| crystal | symmetry | case | theory | length of the most stretched Zn–O bond at 0% tensile strain [angstrom] | length of the most stretched Zn–O bond at 1% tensile strain [angstrom] | length of the most stretched Zn–O bond at 2.5% tensile strain [angstrom] | length of the most stretched Zn–O bond at 5% tensile strain [angstrom] | length of the most stretched Zn–O bond at 7.5% tensile strain [angstrom] | length of the most stretched Zn–O bond at 10% tensile strain [angstrom] |
|---|---|---|---|---|---|---|---|---|---|
| ZnO | P63mc | wurtzite structure, under a constant hydrostatic pressure of 8 GPa, in tension along [0001], other stresses relaxed, stress and strain counted from the hydrostatic state | r2SCAN meta-GGA | 1.950 | 1.950 | 1.949 | 1.953 | 1.961 | 1.976 |